compound; space group; case; theory; remark; result; expt.
(100)-oriented rutile-type RuO₂ surface; -; 8.9-Å-thick slab; DFT (PBEsol); -; work function 5.65 eV; RuO2 (tetragonal, P42/mnm): work function 5.2 eV
VAlC₂; #156; -; DFT (PBE); -; "density of states within about 0.2 eV of the Fermi level 0.212 states/eV per atom; shear modulus (Hill average) 58.45 GPa; Young's modulus (Hill average) 156.6 GPa; elastic constant C11 296.0 GPa; elastic constant C12 212.1 GPa; elastic constant C13 89.89 GPa"; -
LiGaSSe; Pmn21; (100) surface, 7.8 Å film; DFT (PBE); -; ionization energy 5.76 eV; -
TaNbC2; R-3m; (11-20) surface, 6.3 Å film; DFT (PBEsol); -; surface energy 3.53 J/m2; -
Sn4SiGe3; Cm; -; HSE06 hybrid DFT; doubtful: the step to a band edge, which was taken from another method's bands, may not hold here; computed band gap 0.00 eV; -
PbGeS₃; -; neutral lead vacancy (VPb) in a sheet, 20 atoms per supercell; HSE06 hybrid DFT; -; computed gap between filled and empty levels 1.693 eV; -
(112̄0)-oriented BiAgS₂ surface; #166; 4.0-Å-thick slab; DFT (PBEsol); -; ionization energy 4.74 eV; -
NbZrCN; #160; -; r2SCAN+rVV10; -; density of states within about 0.4 eV of the Fermi level 0.316 states/eV per atom; -